Calculated properties

amorphous gallium zinc oxide with an atomic Ga:Zn ratio of 5:1, O atom (neighbours Ga at 1.81 Å (which has 3 O), Ga at 1.88 Å (4 O), Ga at 1.97 Å (5 O); 1.94 Å from the defect) at an O vacancy (charge +1; the missing O was bonded to 3 Ga; nearest metals Ga at 1.7 Å, Ga at 1.7 Å, Ga at 1.9 Å, Ga at 3.2 Å and Zn at 3.3 Å) by HSE06 on r2SCAN geometries (remark: a learned potential made the glass; this form is never the stable one in HSE06) -> s-orbital spin population in the atom's PAW sphere 0.005 electrons, atomic p spin population (PAW sphere) 0.076 electrons
amorphous form of Ga2O3, Ga atom (neighbours O at 1.84, 1.85, 1.85 and 1.91 Å; nearest metal Ga at 2.91 Å; 6.9 Å from the defect) at an O vacancy holding one H (charge 0; as H on metal; the missing O was bonded to 3 Ga; nearest metals Ga at 1.8 Å, Ga at 1.8 Å, Ga at 1.9 Å, Ga at 3.1 Å and Ga at 3.7 Å) by LAK on r2SCAN geometries (remark: a learned potential made the glass; this form is never the stable one in HSE06) -> s-orbital spin population in the atom's PAW sphere 0.003 electrons, atomic p spin population (PAW sphere) 0.003 electrons, local d spin magnetization in the PAW sphere 0.001 electrons
amorphous In-Ga-Zn oxide (In:Ga:Zn = 5:1:6), O atom (neighbours Zn at 1.87 Å (which has 3 O), In at 2.11 Å (6 O), In at 2.17 Å (6 O); 3.08 Å from the defect) at an O vacancy (charge +1; the missing O was bonded to 1 In, 1 Ga and 1 Zn; nearest metals Zn at 1.7 Å, Ga at 1.9 Å, In at 2.7 Å, Zn at 3.3 Å and Zn at 3.3 Å) by r2SCAN (remark: a learned potential made the glass; it may ionize in a larger cell; this form is never the stable one in HSE06) -> s-orbital spin population in the atom's PAW sphere 0.005 electrons, atomic p spin population (PAW sphere) 0.051 electrons
amorphous InGaZnO4 with a low mass density of 4.75 g cm⁻³, In atom (neighbours O at 2.07, 2.08, 2.09 and 2.15 Å; nearest metal Ga at 3.12 Å; 2.27 Å from the defect) at an O vacancy (charge +1; the missing O was bonded to 3 In; nearest metals In at 2.0 Å, In at 2.3 Å, In at 2.4 Å, Ga at 3.3 Å and Ga at 3.7 Å) by r2SCAN (remark: a learned potential made the glass; this form is never the stable one in HSE06) -> s-orbital spin population in the atom's PAW sphere 0.018 electrons, atomic p spin population (PAW sphere) 0.020 electrons, local d spin magnetization in the PAW sphere 0.011 electrons
amorphous InGaZnO_x (In/Ga/Zn molar ratio 2/3/1), O atom (neighbours Zn at 1.92 Å (which has 4 O), Ga at 2.12 Å (4 O), In at 2.15 Å (6 O), In at 2.25 Å (6 O); 2.8 Å from the defect) at an O vacancy (charge +1; the missing O was bonded to 1 In and 2 Ga; nearest metals Ga at 1.9 Å, In at 2.6 Å, Ga at 2.8 Å, In at 3.2 Å and Ga at 3.5 Å) by HSE06 on r2SCAN geometries (remark: a learned potential made the glass; it may ionize in a larger cell; this form is never the stable one in HSE06) -> s-orbital spin population in the atom's PAW sphere 0.010 electrons, atomic p spin population (PAW sphere) 0.022 electrons
amorphous InGaZnO_x (In/Ga/Zn molar ratio 1/4/1), In atom (neighbours O at 2.06, 2.07, 2.10 and 2.13 Å; nearest metal Ga at 3.27 Å; 4.16 Å from the defect) at an O vacancy (charge +1; the missing O was bonded to 1 In, 1 Ga and 1 Zn; nearest metals In at 2.0 Å, Ga at 2.1 Å, Zn at 2.2 Å, Ga at 3.3 Å and Ga at 3.7 Å) by LAK on r2SCAN geometries (remark: a learned potential made the glass; this form is never the stable one in HSE06) -> s-orbital spin population in the atom's PAW sphere 0.001 electrons, atomic p spin population (PAW sphere) 0.000 electrons, local d spin magnetization in the PAW sphere 0.000 electrons
amorphous gallium zinc oxide with an atomic Ga:Zn ratio of 2:1, O atom (neighbours Ga at 1.83 Å (which has 5 O), Ga at 1.83 Å (3 O), Zn at 1.97 Å (3 O); 2.46 Å from the defect) at an O vacancy holding two H (charge +1; as two H on metals; the missing O was bonded to 2 Ga and 1 Zn; nearest metals Zn at 1.8 Å, Ga at 1.9 Å, Ga at 2.2 Å, Ga at 3.0 Å and Ga at 3.3 Å) by LAK on r2SCAN geometries (remark: a learned potential made the glass; the structure isn't a minimum in HSE06; this form is never the stable one in HSE06) -> s-orbital spin population in the atom's PAW sphere 0.003 electrons, atomic p spin population (PAW sphere) 0.044 electrons
amorphous InGaZnO_x (In/Ga/Zn molar ratio 1/3/2), Zn atom (neighbours O at 1.94, 1.97, 1.98 and 2.07 Å; nearest metal Ga at 2.94 Å; 4.92 Å from the defect) at an O vacancy (charge +1; the missing O was bonded to 1 In and 2 Ga; nearest metals Ga at 1.8 Å, Ga at 1.8 Å, In at 2.5 Å, Ga at 3.0 Å and Zn at 3.2 Å) by HSE06 on r2SCAN geometries (remark: a learned potential made the glass; this form is never the stable one in HSE06) -> s-orbital spin population in the atom's PAW sphere 0.003 electrons, atomic p spin population (PAW sphere) 0.003 electrons, local d spin magnetization in the PAW sphere 0.001 electrons